Computed values

With PBEsol on r2SCAN+rVV10 geometries, we obtain for a (111) rs-MgO/rs-BeO SL (stress-free C2/m phase, 5/1 cation-plane repeat, referred to the pseudocubic cell with a ≤ b ≤ c) (remark: not checked against measurements) a mean Z*_aa(Mg) of 1.96 e, an average Born dynamical charge of Mg along b of 1.96 e, a mean Mg Born charge Z* parallel to the c axis of 1.97 e, a mean Z*_aa(Be) of 1.91 e, an average Born dynamical charge of Be along b of 1.91 e and a mean Be Born charge Z* parallel to the c axis of 1.63 e. Calculations on Be-alloyed rock-salt MgO containing 1 Be in place of Mg per 16 formula units ((111) film at +2% biaxial strain, space group Cm, pseudocubic axes a ≤ b ≤ c) with PBEsol on r2SCAN+rVV10 geometries (remark: not checked against measurements) yield a mean Z*_aa(Mg) of 1.97 e, an average Born dynamical charge of Mg along b of 1.98 e, a mean Mg Born charge Z* parallel to the c axis of 1.98 e, a mean Z*_aa(Be) of 1.97 e, an average Born dynamical charge of Be along b of 1.98 e and a mean Be Born charge Z* parallel to the c axis of 1.98 e. Calculations on the rock-salt phase of MgO ((111) film at 0% biaxial strain, space group Fm-3m, pseudocubic axes a ≤ b ≤ c) with PBEsol on r2SCAN+rVV10 geometries (remark: not checked against measurements) yield a mean Z*_aa(Mg) of 1.96 e, an average Born dynamical charge of Mg along b of 1.96 e, a mean Mg Born charge Z* parallel to the c axis of 1.96 e, a mean Z*_aa(O) of -1.96 e, an average Born dynamical charge of O along b of -1.96 e and a mean O Born charge Z* parallel to the c axis of -1.96 e. Calculations on rutile TiO2 with 1 Mg for Ti and 1 O vacancy in 8 formula units (lowest arrangement found, (110) film clamped to the lattice of IrO2, space group Cm, the ideal rutile cell's axes a ≤ b) with PBEsol on r2SCAN+rVV10 geometries (remark: not checked against measurements; for one orientation of the dopants) yield a mean Z*_aa(Mg) of 2.38 e, an average Born dynamical charge of Mg along b of 2.38 e, a mean Mg Born charge Z* parallel to the c axis of 2.29 e, a mean Z*_aa(Ti) of 5.67 e, an average Born dynamical charge of Ti along b of 5.67 e and a mean Ti Born charge Z* parallel to the c axis of 6.05 e. Calculations on a (001) rs-MgO/rs-CaO SL (1/1 periodicity in cation planes, stress-free P4/mmm structure, pseudocubic frame with a ≤ b) with PBEsol on r2SCAN+rVV10 geometries (remark: not checked against measurements) yield a mean Z*_aa(Mg) of 2.08 e, an average Born dynamical charge of Mg along b of 2.08 e, a mean Mg Born charge Z* parallel to the c axis of 2.14 e, a mean Z*_aa(Ca) of 2.36 e, an average Born dynamical charge of Ca along b of 2.36 e and a mean Ca Born charge Z* parallel to the c axis of 2.27 e.